First-principles data

Q: What does r²SCAN+rVV10 give for the etch step CH2F2(g) → CH2F (on 1 O and 1 Ti) + F (on 1 Ti) (CH2F2 breaking its C-F bond) on tetragonal SrTiO<sub>3</sub>(001) exposing a bare TiO<sub>2</sub> surface plane (cell area 1.21 nm²)?
A: The r(F-C) at the TS, bond broken is 2.02 angstrom and the lower bound on the barrier's imaginary frequency along the reaction coordinate at the transition state is 372 cm^-1.

Task: estimate the r²SCAN+rVV10 result for the etch step CH2F2(g) → CH2F (on 1 O) + F (on 1 W) (CH2F2 breaking its C-F bond) on clean monoclinic WO<sub>3</sub>(001) surface (cell area 1.08 nm²).
Answer: r(F-C) at the TS, bond broken 2.10 angstrom and lower bound on the barrier's imaginary frequency along the reaction coordinate at the transition state 353 cm^-1

Task: estimate the r²SCAN+rVV10 result for the etch step CH2F2(g) → CH2F (on 1 O) + F (on 1 Ge) (CH2F2 breaking its C-F bond) on bare rutile GeO2(110) (1.07 nm² cell) (remark: sensitive to the slab's thickness).
Answer: scissile F–C bond length in the transition structure 2.05 angstrom and lower limit for the imaginary reaction-coordinate frequency of the activated complex 223 cm^-1

Task: estimate the r²SCAN+rVV10 result for the etch step CF4(g) → CF3 (near the surface, with no covalent bond to it) + F (on 1 Ti) (CF4 breaking its C-F bond) on clean TiC(100) slab (cell area 1.21 nm²).
Answer: r(F-C) at the TS, bond broken 1.99 angstrom and lower bound on the barrier's imaginary frequency along the reaction coordinate at the transition state 368 cm^-1

Task: estimate the r²SCAN+rVV10 result for the etch step CH2F2(g) → CH2F (on 1 P) + F (on 1 Ga) (CH2F2 breaking its C-F bond) on clean GaP(110) slab (cell area 1.25 nm²).
Answer: r(F-C) at the TS, bond broken 1.85 angstrom and lower bound on the barrier's imaginary frequency along the reaction coordinate at the transition state 446 cm^-1